hybrid DFT (HSE06) predicts that Pb_In in Ga₃InPAs₃ (space group R3m) (substituted fraction x = 1/4) (remark: doubtful: it includes the strain energy of another functional's geometry) has an energy of substitution of 1.84 eV.
hybrid DFT (HSE06) predicts that NiCo₆Ti₅ (space group Immm) (remark: doubtful: it includes the strain energy of another functional's geometry) has a heat of formation of -0.11 eV per atom.
DFT (r2SCAN) gives MnCu2Ga (space group P4/mmm) a unit cell dimension a of 3.691 Å and a c-axis length of 3.765 Å.
r2SCAN+rVV10 gives Zr_Ti in InNbTi₂ (space group Fm3̄m) (substituted fraction x = 1/16) an energy of substitution of 0.25 eV.